First-principles data

[r2SCAN] Pd2AgZn [P4/mmm, #123]: formation energy = -0.4 eV/atom
[MACE-MPA-0 (machine-learned potential)] Sn4Se5 [I4/m, #87]: formation energy = -0.4 eV/atom
[r2SCAN] Rb2NiS2, film, in (010) orientation,, film thickness ~11 Å, plane indexed on the ordered lattice: electron affinity = 3.5 eV
[r2SCAN] TaNb2W3Al2 [C2]: mean distance from Ta to its 14 nearest neighbours = 2.950 Å, mean distance from Nb to its 14 nearest neighbours = 2.952 Å
[DD-PBE0] HfSn3S5Se3 [Pm], Pb substituting for Sn (site 2 of 3), 1 in 9: calculated widest gap near the Fermi level = 1.122 eV, calculated gap between filled and empty levels = 1.122 eV
[revTPSS] TaRhNi4 [F-43m, #216], neutral V_Rh, 24 atoms per supercell, pure elements as reference (remark: doubtful: it includes the strain energy of another functional's geometry): formation energy = 3.2 eV
[HSE12s+SOC] SrGeN2 [P2_1/c, #14], (001) slab, t_film = 5.2 Å: calculated smallest direct gap = 2.389 eV
[HSE06] Rh3CuAl2 [P4/mmm], neutral Cu vacancy, 24-atom cell, from the pure elements (remark: doubtful: it includes the strain energy of another functional's geometry): formation energy = 1.8 eV